Calculated properties

## trigonal InAl2As2Bi [P3m1]
PET-OMat-S (machine-learned potential) results
atomic volume: 28.2 Å³ per atom

## trigonal Zn2TeSe [P3m1]
r2SCAN meta-GGA results
atomic volume: 25.6 Å³ per atom